Calculated properties

1. Ta2V3C4 (C2/m), interstitial F: DFT (r2SCAN) binding energy of one added F atom 1.92 eV, volume that one added F atom takes up 7.7 Å³, change of the cell's net moment with one F atom added 0.00 μB